Simulation summary

At the HSE06 level, ordered MgSn$_{0.5}$Si$_{0.5}$O$_{3}$ [R3] (remark: doubtful: it includes the strain energy of another functional's geometry) shows an E$_{mix}$ (ref. MgSiO$_{3}$ and MgSnO$_{3}$, both R-3) of 37.06 meV per atom.